| Compound | Functional | Reuss bulk modulus KR at 300 K (r2SCAN) [GPa] |
|---|---|---|
| AlTi₃N₂ MAX phase | r2SCAN, Reuss's bound at 300 K | 184.1 |